Simulation summary

Within HSE06 ΔSCF, a C atom (bonded to 1 H at 1.08 Å and 3 Si at 1.85 to 1.86 Å; bonded to the added H; 3.9 Å into the 4H-SiC from the interface at the Si face (0001) of 4H-SiC) at a Si vacancy with added 3 H (charge -1; 3.4 Å into the 4H-SiC from the interface at the Si face (0001) of 4H-SiC) in a stack of SiO₂ on 4H-SiC(0001) and (000-1) (remark: atoms' shifts narrowly missed their lab check; one small model of the interface) is found to have a C 1s core-level shift relative to the mean binding energy inside defect-free 4H-SiC of -0.54 eV.